When a surface Ga atom (bonded to 4 O; 4.7 Å below the adsorbate-free surface's top heavy atom) beside the adsorbed product of the step O-H* + O-AlCl2* → (O)2AlCl* + HCl (earlier: AlCl3 monomer binds at O-H and loses Cl as HCl) on non-crystalline InGaZnO4 carrying 6.9 OH per nm² of surface (adsorbate coverage of 0.86 per nm²) is calculated with r2SCAN ΔSCF on r2SCAN+rVV10 geometries (remark: its lab check passed, but had no case like this; one small patch, and a learned potential made the glass; the surface is metastable, as it has a lower form; its calibration, in a metal, may not carry over; the product may have lower forms), the Ga 2p3/2 core ionization energy (relative to the vacuum level of the surface with no adsorbate, calibrated using one experimental peak) is 1121.51 eV. We ran PBEsol ΔSCF on r2SCAN+rVV10 geometries on a surface Ga atom (bonded to 3 O, and to C of the adsorbate; 0.3 Å above the adsorbate-free surface's top heavy atom) beside reacted AlMe2(OiPr) (split into C4H10AlO (on Ga and O) and CH3 (on Ga)) on pristine β-Ga2O3(010) (adsorbate coverage of 0.73 per nm²) (remark: its lab check passed, but had no case like this; the surface is metastable, as it has a lower form; its calibration, in a metal, may not carry over; other products may be lower) and found that its Ga 2p3/2 core ionization energy (relative to the vacuum level of the surface with no adsorbate, calibrated using one experimental peak) is 1122.93 eV.